{"formula": "ordered Hg0.25Cd0.75S", "sg": "P-43m", "xc": "HSE06 with spin-orbit coupling", "valence-band-edge valley splitting calculated with HSE06 [meV]": 0.000, "difference between the minimum direct gap and the fundamental gap (HSE06+SOC) [eV]": 0.00}